DFT results

We ran HSE on interstitial N in monoclinic ZrO2 (space group P21/c) (charge -2, spin 1/2, about C1 symmetry, nucleus: O with 3 Zr at 2.05 to 2.19 Å and 1 N at 2.20 Å, 2.2 Å from the atom with the most spin) (remark: this charge is never the stable one) and found that its a_iso(¹⁷O) is -44.7 MHz, its oxygen-17 anisotropic hyperfine constant b, defined by A∥ = a + 2b is -29.3 MHz, its ¹⁷O quadrupolar coupling constant C_Q is 0.91 MHz, its η_Q is 0.21, its atomic spin population (Voronoi partitioning) is 0.169 electrons and its l = 0 projected spin population in the atom's PAW sphere is 0.006 electrons.
We ran DD-PBE0 on HSE06 geometries on N on O's site in alpha-quartz GeO2 (space group P3121) (charge 0, spin 1/2, about C1 symmetry, nucleus: O with 2 Ge at 1.74 to 1.75 Å, 3.29 Å from the atom with the most spin) and found that its a_iso(¹⁷O) is -3.19 MHz, its oxygen-17 anisotropic hyperfine constant b, defined by A∥ = a + 2b is -0.97 MHz, its ¹⁷O quadrupolar coupling constant C_Q is -7.56 MHz and its atomic spin population (Voronoi partitioning) is 0.006 electrons.